| Crystal | Symmetry | System | Functional | Remark | Result |
|---|---|---|---|---|---|
| GaN in the flat-layer P6_3/mmc-type hexagonal structure (planarity imposed), 33.3% of cation sites occupied by Gd | - | epitaxially strained to the (0001) plane of the wurtzite phase at +3% biaxial strain, single Ga32Gd16N48 SQS | LDA | not checked against measurements | energy relative to the wurtzite film 238.3 meV per formula unit |
| 2H-WSe2 | P63/mmc | interstitial H, net spin 0 μB at charge +1 and 1 μB at charge 0 | HISS | the carrier changes its orbital on the way; from an extrapolated curve; such barriers missed their lab check, and real ones can be far lower | classical capture barrier from the configuration-coordinate curves (electron capture at charge +1) 0.01 eV |
| stannic oxide (SnO2) | No. 136 | rutile-type, tension parallel to [100] (other stress components fully relaxed) | r2SCAN | past the first instability in r2SCAN | stiffness of the softest long-wavelength acoustic wave (at 25% tensile strain) 18.2 GPa |
| amorphous gallium zinc oxide with an atomic Ga:Zn ratio of 1:1 | - | Zn atom (bonded to 4 O; 3.40 Å from the defect) at an O vacancy holding one H (charge -1; as H on metal; the missing O was bonded to 2 Ga and 1 Zn; nearest metals Ga at 1.2 Å, Ga at 1.7 Å, Zn at 2.7 Å, Ga at 3.5 Å and Zn at 3.6 Å) | r2SCAN | such values missed their lab check; a learned potential made the glass; metals trap two of the electrons | quadrupole coupling C_Q of ⁶⁷Zn 23.6 MHz; field-gradient asymmetry η 0.50 |
| aqueous [Cu(C6H5O3)(H2O)] complex | - | distorted T-shaped, singlet, ligand bound by 1 carbonyl O and 1 phenolic O; ligand, in any protonation state: maltolate | B3LYP-D4/C-PCM with no outer waters | - | highest harmonic wavenumber 3814 cm-1 |
| clean (0001) surface of β-Si3N4 | - | C atom (in C8H12Pt; bonded to 3 C) of reacted Pt(MeCp)Me3 (split into C9H15Pt (on N and Si) and H (on N)), surface concentration Γ = 0.67 nm⁻² | r²SCAN on r²SCAN+rVV10 geometries | the surface is metastable, as it has a lower form; other products may be lower | Bader charge of C (ground state) -0.03 e |
| α-cristobalite SiO2(101) with 4.9 single silanols per nm² | - | etch step (*O)3SiF + HF(g) + NH3(g) → (*O)2SiF2 + *OH + NH3(g) (HF breaking the Si-O back bond, with NH3 as the proton's relay), 1.63 nm² cell | ωB97M-V//r²SCAN+rVV10 | not checked against measurements; a proton is already shared or passed in the adsorbed state | co-adsorption energy of both molecules before reaction (negative if bound) -1.44 eV |
| a-InGaZnO4 at a low density of 4.75 g/cm³ | - | In atom (neighbours O at 2.09, 2.17, 2.19, 2.34, 2.36 and 2.40 Å; nearest metal Ga at 3.00 Å; 5.04 Å from the defect) at an O vacancy holding one H (charge 0; as H on metal; the missing O was bonded to 2 In and 1 Zn; nearest metals In at 2.1 Å, Zn at 2.2 Å, In at 2.4 Å, Ga at 3.1 Å and Ga at 3.8 Å) | LAK on r²SCAN geometries | a learned potential made the glass; it may ionize in a larger cell; this form is never the stable one in HSE06 | net s spin on the atom (in its PAW sphere) 0.012 electrons; net p spin on the atom (in its PAW sphere) 0.006 electrons; net d spin on the atom (in its PAW sphere) 0.000 electrons |
| Mg substituting for W at the (112)[1-10] symmetric tilt grain boundary in C11b WSi2 | - | one solute atom per 0.82 nm² | RPBE | not checked against measurements | Rice-Wang change in the work of separation per solute atom (negative if embrittling) (solute at its most stable site on either fracture surface) -1.37 eV |
| Zn_Al defect near the interface between amorphous Al2O3 and the amorphous InGaZnO4 beneath it | - | within a-Al2O3, 2.0 Å beyond interface 2, first shell of 4 O | HISS | one site in one model; involves a charge at which the stack's own anions bond to each other; not converged with the cell's size; the same calculation in HSE06 missed its lab check | effective correlation energy U (charge 0) -0.17 eV |
| bare monoclinic HfO2(-111) | - | surface Hf atom (bonded to 6 O, and to I of the adsorbate; 1.3 Å below the adsorbate-free surface's top heavy atom) beside reacted HI (split into I (on Hf) and H (on O)), coverage 0.76 per nm² | HSE06 ΔSCF on r²SCAN+rVV10 geometries | its lab check passed, but had no case like this; other products may be lower; less sure for a transition metal in a compound | core-level Hf 4f7/2 binding-energy shift (relative to the substrate's own line) 0.02 eV |
| the reaction (CH3)3CNH2* → CH3C(CH2)(CH3)NH2* + H* on Ru(0001) precovered with 2.9 tmm per nm² | - | 1.02 nm² cell, tmm: trimethylenemethane | harmonic transition-state theory on optB88-vdW//rev-vdW-DF2 | the same calculation in rev-vdW-DF2 missed its lab check on clean surfaces' barriers; may be too fast, as any rise to the separated fragments isn't counted | log10 of the forward rate constant in s⁻¹ (200 °C) -1.1; log10 of the forward rate constant in s⁻¹ (300 °C) 0.9; log10 of the forward rate constant in s⁻¹ (400 °C) 2.2; log10 of the reaction probability per collision from the gas (300 °C, if the layer doesn't block it) -11.1 |
| baddeleyite (zirconium oxide) | - | (C_O + Mg_Zr) complex, charge 0, spin 1, on the O site with 3 Zr at a mean 2.09 Å, about C1 symmetry, nucleus: O with 3 Zr at 2.15 to 2.21 Å and 1 Mg at 2.27 Å, 2.7 Å from the atom with the most spin | HSE06 | - | principal ¹⁷O hyperfine value (smallest in size) -6.58 MHz; principal ¹⁷O hyperfine value (middle in size) -7.33 MHz; principal ¹⁷O hyperfine value (largest in size) -13.8 MHz; core-polarization part of the isotropic ¹⁷O hyperfine coupling 1.81 MHz |
| fluorinated m-HfO2(-111), F areal density 18.3 × 10¹⁴ cm⁻² | - | reaction Hf(NMe3)* + NMe3(g) → Hf(NMe3)2* at a top Hf atom (originally bonded to 6 F; already out on the surface, 6.3 Å from its lattice site), 1.31 nm² cell of a rebuilt version of the surface | RPBE//r²SCAN+rVV10 | not checked against measurements; includes a rearrangement of the surface; the surface has many rebuilt forms, and lower ones may exist; the surface is metastable, as it has a lower form | reaction energy of the ligand's uptake 0.03 eV |
| amorphous InGaZnO_x (In/Ga/Zn molar ratio 1/3/6) | - | Ga atom (bonded to 5 O; 3.61 Å from the defect) at an O vacancy holding two H (charge 0; as two H on metals; the missing O was bonded to 2 Ga and 1 Zn; nearest metals Ga at 1.8 Å, Ga at 1.9 Å, Zn at 2.5 Å, Ga at 2.6 Å and Zn at 3.2 Å) | r2SCAN | not checked against measurements; a learned potential made the glass; with the core hole its sign may differ | initial-state Ga 1s binding-energy shift (relative to its element's mean in the defect-free film) -0.06 eV; initial-state Ga 1s binding-energy shift (relative to the same atom without the defect) 0.02 eV |
| gaseous Cr(C6H6)(CO)2 | - | name: (benzene)dicarbonylchromium | ωB97M-V//ωB97X-D3(BJ) | a ground state's spin is unsure | change in the cation's energy on relaxing from the neutral's geometry -0.55 eV |
| gas-phase protolysis Ir(EtCp)(CO)2 + N2H4 → Ir(NH2NH)(CO)2 + EtCpH | - | EtCpH: 1-ethylcyclopentadiene | ωB97X-D3(BJ) | - | Ir-N distance (new bond in the first product) 2.03 Å; Ir-N Mayer bond order (new bond in the first product) 1.27; Hirshfeld charge on the Ir in the first product 0.01 e; H-C distance (new bond in the second product) 1.11 Å; H-C Mayer bond order (new bond in the second product) 0.92 |
| exchange equilibrium [Hf(OH)6]^2- + C6H6O3 <=> [Hf(C6H5O3)(OH)5]^2- + H2O in aqueous medium | - | ligand, in any protonation state: maltolate | PBE0-D3(BJ)/SMD//B3LYP-D4 with 12 explicit outer waters | not checked against measurements, and ωB97M-V/SMD's mean absolute error on binding constants is 2.5 log units; a structure keeps a stray imaginary mode | log10 of the equilibrium constant at 25 °C 5.5 |
| amorphous In-Ga-Zn oxide (In:Ga:Zn = 1:4:1) | - | 15 O atoms (those within 4 Å of the defect) at an O vacancy with one H 2.0 Å away (charge -1; as H on metal; the missing O was bonded to 1 In and 2 Ga; the metals nearest to the vacant site are Ga at 1.5 Å, In at 1.6 Å, Ga at 2.3 Å, Ga at 3.3 Å and Zn at 3.6 Å) | r2SCAN | not checked against measurements; a learned potential made the glass; metals trap two of the electrons, and in HSE06 such forms are almost never as stable as charge +1; without the cell's charged background, about 0.2 eV higher per unit of positive charge | mean initial-state O 1s binding-energy shift (relative to the same atoms without the defect) -0.13 eV |
| initially bare Nb(110), after adsorbing 19.6 S per nm² | - | reaction S(g) → S(surface), 0.92 nm² cell | rev-vdW-DF2//r²SCAN+rVV10 | r2SCAN+rVV10 missed its lab check; a rebuilt layer, which a real surface needn't reach | mean reaction energy (from zero up to this coverage) -5.58 eV |
| amorphous indium zinc oxide with an atomic In:Zn ratio of 1:2 | - | Zn atom (bonded to 3 O and 1 H; to 4 O without the defect; 1.73 Å from the defect) at an O vacancy with one H 3.9 Å away (charge -1; as H on metal; the missing O was bonded to 1 In and 3 Zn; the metals nearest to the vacant site are In at 1.7 Å, Zn at 1.8 Å, In at 2.4 Å, In at 2.5 Å and Zn at 3.2 Å) | r2SCAN | not checked against measurements; a learned potential made the glass; it may ionize in a larger cell; metals trap two of the electrons, and in HSE06 such forms are almost never as stable as charge +1; includes a lasting rearrangement of the glass; without the cell's charged background, about 0.2 eV higher per unit of positive charge; with the core hole its sign may differ | initial-state Zn 1s binding-energy shift (relative to its element's mean in the defect-free film) 0.76 eV; initial-state Zn 1s binding-energy shift (relative to the same atom without the defect) 0.49 eV |
| Si0.5Ge0.5(100), with OH on each dimer's Si and H on its Ge, on alternate sides of the row | - | Al atom (bonded to 3 Cl, and to O of the surface) of intact adsorbed AlCl3, coverage 0.82 per nm² | PBEsol ΔSCF on r²SCAN+rVV10 geometries | not checked against measurements; one random arrangement of the alloy | core-level Al 2p3/2 binding-energy shift (relative to Al bonded to 3 Cl in gaseous AlCl3) -2.75 eV |
| rhodium aluminide (RhAl) | No. 221 | vacancy-assisted Ir migration, Rh-substitutional, in a pair with V_Rh, rich limits at Δμi = 0 or zero vacancy formation energy, whichever is reached first, without other compounds | RPBE on r²SCAN geometries | the same calculation in r2SCAN missed its lab check; diffusion in real samples may be far faster | activation energy of diffusion with equilibrium vacancies (Rh-rich) 5.36 eV; activation energy of diffusion with equilibrium vacancies (Al-rich) 3.77 eV |
| Ge dangling bond with mixed back-bonding (two Si, one Ge) near SiO2-covered relaxed Si0.75Ge0.25(001) | - | 1.4 Å into the Si0.75Ge0.25 from interface 1, total charge 0, reaction: Ge• + HF → Ge-F + H | RPBE | one path at one site in one model; the released atom ends up bonded, not free; not checked against measurements | forward barrier 1.42 eV; reverse barrier 0.83 eV; reaction energy (final less initial state) 0.60 eV |